RaAg2SiS4 (space group I222, #23); r²SCAN; volume: 24.1 Å³/atom
CdClI (space group P21/m), +3.6% uniaxial strain along [001]; r²SCAN+D3(BJ); volume: 31.9 Å³/atom